crystal	space group	case	theory	remark	result
rhombohedral NaNbO₃	R3c	(112̄0) facet, 8.2 Å slab	DFT-LDA	-	ionization energy 7.22 eV
ScGaAl₂Se₆	R3	neutral Xe interstitial (Xeᵢ), 40-atom supercell, referenced to the pure elements	DFT-LDA	doubtful: it includes the strain energy of another functional's geometry	formation enthalpy 3.90 eV
GaF3	R-3c	Fe substituting for Ga, 1 in 8	PBEsol+U	-	total spin moment per cell 5 μ_B; maximum local spin moment 4.512 μ_B
InN	-	thin (110)-oriented layer, slab thickness of about 11 Å	PBE0@PBE	-	CBM depth below vacuum 4.83 eV
dolomite-type SrB₂SnO₆	-	In incorporated on the Sn sublattice (In_Sn), 1/4 substitution	r2SCAN meta-GGA	-	ΔE_sub 2.39 eV
CaCdSn	P31m	neutral Sn vacancy (next to 3 Ca and 6 Cd), 27-atom cell	DFT (PBE)	-	electronic density of states near the Fermi level (within about 0.4 eV) 0.258 states/eV per atom
ordered In₀.₅Ga₀.₅P₀.₇₅As₀.₂₅	R3m	(112̄0) facet, 10.2 Å slab	PBE+D3	doubtful: it includes the strain energy of another functional's geometry	surface formation energy 0.69 J/m²
monoclinic KO₃Cl	-	(010) facet, 11.2 Å slab	DFT (PBEsol)	-	ionization energy 6.73 eV
In5AlAs6	P3m1	neutral Al interstitial, 36-atom cell, from the pure elements	r2SCAN meta-GGA	-	formation enthalpy 2.88 eV
AgCuS	Cmcm	(010) surface, 6.7 Å film	DFT (PBEsol)	-	CBM depth below vacuum 4.49 eV
Si₂CGe	P3m1	B incorporated on the C sublattice (B_C) (site 2 of 2), 12.5% B doping	LAK	doubtful	electronic density of states near the Fermi level (within about 0.4 eV) 0.066 states/eV per atom
ordered Hf₀.₅Zr₀.₅Se₁.₅Te₀.₅	Pm	Nb incorporated on the Zr sublattice (Nb_Zr), 1/4 substitution	r2SCAN+D3(BJ)	-	ΔE_sub 2.37 eV